First-principles data

Task: estimate the r²SCAN+rVV10 result for BiScO₂ (space group Fmm2, No. 42).
Answer: ΔEf -2.65 eV per atom

Q: What does r²SCAN give for MgScSbO₅ (space group P1̄, No. 2)?
A: The ΔEf is -2.67 eV per atom.

Task: estimate the r²SCAN+rVV10 result for AgC₂Sb (space group Cc, No. 9).
Answer: ΔEf 0.06 eV per atom

Q: What does r²SCAN give for Y₃NiHfN₅ (space group P1̄, No. 2)?
A: The ΔEf is -1.61 eV per atom.

Q: What does r²SCAN+rVV10 give for Mg₅P₃ (space group R3̄m, No. 166)?
A: The ΔEf is -0.61 eV per atom.

Q: What does r²SCAN give for Ti₃Mo (space group Pm3̄n, No. 223)?
A: The ΔEf is 0.13 eV per atom.

Task: estimate the r²SCAN+rVV10 result for Pt₂Se (space group P1̄, No. 2) (nonmagnetic calculation).
Answer: ΔEf -0.26 eV per atom

Q: What does r²SCAN+rVV10 give for RuIrO₅ (space group P4₂/mnm, No. 136)?
A: The ΔEf is -0.91 eV per atom.

Q: What does r²SCAN give for Ta₆GeBi (space group P4/nmm, No. 129)?
A: The ΔEf is -0.10 eV per atom.

Q: What does r²SCANh give for Cs₃(TeO₃)Cl (space group P3m1, No. 156)?
A: The ΔEf is -1.67 eV per atom.

Task: estimate the r²SCAN+rVV10 result for Cu5Ge2Sb5 (space group P3) (no spin).
Answer: ΔEf 0.07 eV per atom

Task: estimate the r²SCAN result for Ti₂VGa (space group P4/mmm, No. 123).
Answer: ΔEf -0.31 eV per atom

Task: estimate the r²SCAN result for Zn4MoN4 (space group R-3m).
Answer: ΔEf 0.02 eV per atom

Q: What does r²SCAN give for Fe₂TiSi (space group Fm3̄m, No. 225)?
A: The ΔEf is -0.53 eV per atom.

Task: estimate the r²SCAN result for Sr₃Sb₂ (space group Pnma, No. 62) (nonmagnetic calculation).
Answer: ΔEf -1.26 eV per atom

Task: estimate the r²SCAN+rVV10 result for rhombohedral BiAlO3 (space group R3c).
Answer: ΔEf -2.35 eV per atom

Q: What does r²SCAN+rVV10 give for Fe₂Ga₂Te₅ (space group P4̄, No. 81)?
A: The ΔEf is -0.23 eV per atom.

Task: estimate the r²SCAN+rVV10 result for HfNi₄As₄ (space group Pm, No. 6).
Answer: ΔEf -0.46 eV per atom

Task: estimate the r²SCAN result for Au₂Hf₂O₅ (space group P2₁/c, No. 14).
Answer: ΔEf -2.44 eV per atom

Task: estimate the r²SCAN+rVV10 result for In₂AlAsP₂ (space group R3̄m, No. 166).
Answer: ΔEf -0.36 eV per atom

Task: estimate the r²SCAN result for Co₃CuSb₁₂ (space group R3̄, No. 148).
Answer: ΔEf -0.06 eV per atom

Q: What does r²SCAN give for Cu₂Zn₂O₃ (space group P4₂/nmc, No. 137)?
A: The ΔEf is -1.03 eV per atom.

Q: What does r²SCAN give for Nb₂InSn (space group Imm2, No. 44)?
A: The ΔEf is -0.07 eV per atom.

Q: What does r²SCAN+rVV10 give for In₂TiOBr₄ (space group P4mm, No. 99)?
A: The ΔEf is -1.39 eV per atom.

Task: estimate the r²SCAN+rVV10 result for CuSb (space group P6₃/mmc, No. 194).
Answer: ΔEf 0.03 eV per atom

Task: estimate the r²SCAN result for VNiSb (space group Pnma).
Answer: ΔEf -0.19 eV per atom

Q: What does r²SCAN+rVV10 give for Tl2WO6 (space group P321)?
A: The ΔEf is -1.48 eV per atom.

Q: What does r²SCAN+U give for La₂Cu₂O₅ (space group Pbam, No. 55)?
A: The ΔEf is -2.44 eV per atom.

Q: What does r²SCAN+rVV10 give for Ca3RhBi3 (space group Immm)?
A: The ΔEf is -0.81 eV per atom.

Task: estimate the GGA-PBEsol result for V₃Mn₃C (space group Fd3̄m, No. 227).
Answer: ΔEf -0.28 eV per atom

Q: What does r²SCAN+rVV10 give for AgSc₂O₂(PO₄) (space group C2/c, No. 15)?
A: The ΔEf is -2.82 eV per atom.

Task: estimate the r²SCAN+rVV10 result for Zn₆TeSe₄O₅(TeO₃) (space group P2₁, No. 4).
Answer: ΔEf -1.11 eV per atom